DFT results

| compound | symmetry | case | observed | method | remark | result |
|---|---|---|---|---|---|---|
| BaNbSbO6 | P-31c | W on Nb's site | - | HSE06 | - | E(+1/0) - E_VBM 3.21 eV; E_CBM - E(+1/0) 1.00 eV; E(0/−1) - E_VBM 4.02 eV; E_CBM - E(0/−1) 0.19 eV |
| Al2SiO5 | Pnnm | interstitial H | - | DD-RSH-CAM | - | E(+1/−1) - E_VBM 6.39 eV; E_CBM - E(+1/−1) 3.00 eV |
| silver indium telluride | No. 122 | F incorporated on the Te sublattice | - | r2SCAN+rVV10 with HSE06 band edges | - | E(+1/−1) - E_VBM 0.68 eV; E_CBM - E(+1/−1) 0.31 eV |
| sphalerite zinc selenide | - | Li incorporated on the Zn sublattice | ZnSe (F-43m): defect level above the valence band = 114 meV (for Li, acceptor) | r2SCAN with HSE06 band edges | - | E(0/−1) - E_VBM 0.11 eV; E_CBM - E(0/−1) 2.31 eV |
| RuSi4P4 | No. 1 | P-site vacancy, crystallographic site 1a located at 0.16, 0.02, 0.32 | - | DD-RSH-CAM | - | E(+1/0) - E_VBM 0.98 eV; E_CBM - E(+1/0) 1.11 eV; E(0/−1) - E_VBM 1.14 eV; E_CBM - E(0/−1) 0.95 eV; E(−1/−2) - E_VBM 1.75 eV; E_CBM - E(−1/−2) 0.34 eV |
| RuPSe | P21/c | O on Se's site | - | r2SCAN with HSE06 band edges | further charges may be stable | E(+2/0) - E_VBM 0.28 eV; E_CBM - E(+2/0) 0.54 eV; E(0/−1) - E_VBM 0.51 eV; E_CBM - E(0/−1) 0.31 eV; E(−1/−2) - E_VBM 0.74 eV; E_CBM - E(−1/−2) 0.08 eV |
| Mg2NF | No. 141 | vanadium incorporated on the Mg sublattice | - | r2SCAN with HSE06 band edges | - | E(+3/+2) - E_VBM 0.53 eV; E_CBM - E(+3/+2) 3.08 eV; E(+2/+1) - E_VBM 2.02 eV; E_CBM - E(+2/+1) 1.58 eV; E(+1/0) - E_VBM 2.64 eV; E_CBM - E(+1/0) 0.96 eV |
| Ag2CdZn3Ga2S8 | P1 | Ga vacancy, site 1a at 0.49 0.34 1.0 | - | HSE06 | - | E(−1/−3) - E_VBM 1.96 eV; E_CBM - E(−1/−3) 0.70 eV |
| monoclinic zirconia | - | Sr incorporated on the Zr sublattice paired with H at an interstitial site | - | r2SCAN | the host may rearrange around Sr_Zr–H_i(+1) | E(+1/−1) - E_VBM 0.35 eV |
| wurtzite zinc oxide | No. 186 | Cl incorporated on the O sublattice paired with an O-site vacancy | - | PBE0 | - | E(+3/+1) - E_VBM 1.56 eV |
| tin monoxide | No. 31 | Sb incorporated on the Sn sublattice | - | HSE06 | - | E(+1/−1) - E_VBM 1.76 eV; E_CBM - E(+1/−1) 0.32 eV |
| tritin tetroxide | No. 135 | C incorporated on the O sublattice, 8h position, fractional coordinates 0.1, 0.62, 0 | - | HSE06 | further charges may be stable | E(0/−1) - E_VBM 0.73 eV; E_CBM - E(0/−1) 1.63 eV; E(−1/−2) - E_VBM 1.23 eV; E_CBM - E(−1/−2) 1.13 eV |